Ru3P2 in P-3m1
functional: MS0
calculated energy gap: 0.00 eV